* N(CH₃)₂ ligand dissociation Al(N(CH₃)₂)3* → Al(N(CH₃)₂)2* + N(CH₃)₂* on the Al/Ni-terminated (110) surface of NiAl at a CO precoverage of 8.5 nm⁻², periodic surface cell of 1.64 square nanometres: r²SCAN+rVV10//rev-vdW-DF2 (remark: the same calculation in rev-vdW-DF2 missed its lab check on clean surfaces' barriers; the surface itself rearranges) activation barrier from the adsorbed reactant 1.04 eV
* reaction Ni(CH2CHCH2)(Cp)* → Ni(Cp)* + CH2CHCH2* on Ni-terminated δ-Ni2Si(100) (axes b < a < c) precovered with 4.8 I per nm², periodic surface cell of 1.05 square nanometres: RPBE//rev-vdW-DF2 (remark: a lower path may have been missed; DFT didn't follow the whole path; the reactant is unbound in this method, so this means little) activation barrier from the adsorbed reactant 1.51 eV
* reaction Hf(cyclo[CCHCHCHCH])Cp(NH)* → HfCp(NH)* + cyclo[CCHCHCHCH]* on Hf/N-terminated HfN(100): RPBE//rev-vdW-DF2 activation barrier from the adsorbed reactant 0.95 eV
* cyclo[C(CH₂O)CHCHCHCH]_ads → cyclo[C(CH₂)CHCHCHCH]_ads + O_ads at the iridium (100) surface: r²SCAN+rVV10//rev-vdW-DF2 (remark: the same calculation in rev-vdW-DF2 missed its lab check; the barrier may be too low, as DFT didn't follow the whole path) activation barrier from the adsorbed reactant 1.03 eV
* the reaction Si3H8* → SiH3SiHSiH3* + H* on Si-terminated tetragonal MoSi2(112) precovered with 2.4 (CH3)3CN per nm², 1.65 nm² cell: RPBE//rev-vdW-DF2 (remark: the barrier may be too low, as DFT didn't follow the whole path; the reactant is unbound in this method, so this means little) activation barrier from the adsorbed reactant 1.14 eV
* reaction Ru(C6H6)(chd)* → Ru(cyclo[CH2CHCHCHCHCH])(C6H6)* + H* on Al-terminated RuAl(100) precovered with 6.2 CH3 per nm², 1.61 nm² cell, chd: 1,3-cyclohexadiene: rev-vdW-DF2 (remark: this method missed its lab check on clean surfaces' barriers) activation barrier from the adsorbed reactant 0.88 eV, energy of the transition state less that on the clean surface, both relative to the gas -0.03 eV
* reaction Al(acac)(CH3)2* → Al(acac)(CH3)* + CH3* on Al/Cu-terminated η2-CuAl(001) (axes b < c < a), acac: acetylacetonate: RPBE//rev-vdW-DF2 activation barrier from the adsorbed reactant 0.38 eV, energy of the transition state relative to the gas-phase reactant 0.07 eV
* formation of 2 OH* from H₂O₂* on Mo(110) at a precoverage of 4.5 N(CH₃)₂ nm⁻², periodic surface cell of 1.12 square nanometres: rev-vdW-DF2 (remark: this method missed its lab check on clean surfaces' barriers; the layer rearranges into a higher form than its reference, and a lower one may exist; only an estimate, as no saddle converged; the top lies below the separated reactants or products) activation barrier from the adsorbed reactant -0.05 eV, reverse activation barrier from the separately adsorbed products 5.12 eV